First-principles data

ωB97M-V//r2SCAN+rVV10 gives SiHMe3 adsorbed on amorphous SiO2 with 4.1 Si-CH3 per nm² (adsorbed as the whole molecule, 0.69 per square nanometre) (remark: not checked against measurements; one small patch, and a learned potential made the glass) an adsorption energy (negative if bound) of -0.52 eV. RPA@PBEsol//r2SCAN+rVV10 gives dimethylaluminum chloride (DMAC) adsorbed on H-terminated Si(111) with one H per outermost Si atom (adsorbed as the whole molecule, 0.87 per square nanometre) (remark: not checked against measurements; counts from the monomer, though the vapour can be largely dimers) an adsorption energy (negative if bound) of -0.33 eV. ωB97M-V//r2SCAN+rVV10 gives AsMe3 adsorbed on hydroxylated α-Al2O3(0001), with 15.3 bridging OH per nm² (adsorbed as the whole molecule, 0.73 per square nanometre) (remark: not checked against measurements) an adsorption energy (negative if bound) of -0.54 eV. r2SCAN+rVV10 predicts that ZnEt2 adsorbed on fluorinated monoclinic HfO2(-111), with 18.3 F per nm² (adsorbed as the whole molecule, 0.76 per square nanometre) (remark: not checked against measurements; the surface is metastable, as it has a lower form; a bond of the surface opens) has an adsorption energy (negative if bound) of -0.66 eV.